Computed values

* low-cristobalite SiO<sub>2</sub>(101) carrying 4.9 single (Q³) SiOH groups per 100 Å², reaction O-H* + Si(OMe)4 → O-Si(OMe)3* + MeOH (first ligand exchange), 1.63 nm² cell: r²SCAN+rVV10 highest occupied level of the slab (before the step, relative to vacuum) -8.31 eV, lowest unoccupied level of the slab (before the step, relative to vacuum) -1.60 eV, change in the cell's outward dipole (at the transition state, from the surface before the step) 0.87 e Å
* OH- and H-passivated Si(100)-2×1 with one of each per dimer, lined up on opposite sides of the dimer row, reaction O-H* + O-InMe2* → (O)2InMe* + CH4 (later ligand exchange; following O-H* + InMe3 → O-InMe2* + CH4; the grafted In is bonded to one O and one OH of the surface), 1.18 nm² cell: r²SCAN+rVV10 (remark: its k-points omit Γ, so the gap may be too wide) highest occupied level of the slab (before the step, relative to vacuum) -4.66 eV, lowest unoccupied level of the slab (before the step, relative to vacuum) -3.16 eV, highest occupied level of the slab (after the step, with any gaseous product gone, relative to vacuum) -4.46 eV
* (0001) surface of α-Al<sub>2</sub>O<sub>3</sub>, hydroxylated with 15.3 bridging OH per nm², reaction O-H* + O-Ga(OH)2* → (O)2Ga(OH)* + H2O (condensation; following O-H* + GaMe3 → O-GaMe2* + CH4 and then O-GaMe2* + H2O → O-GaMe(OH)* + CH4 and then O-GaMe(OH)* + H2O → O-Ga(OH)2* + CH4; the grafted Ga is bonded to one O and one OH of the surface), 1.37 nm² cell: r²SCAN+rVV10 highest occupied level of the slab (before the step, relative to vacuum) -5.74 eV, lowest unoccupied level of the slab (before the step, relative to vacuum) -0.87 eV, change in the cell's outward dipole (at the transition state, from the surface before the step) -0.36 e Å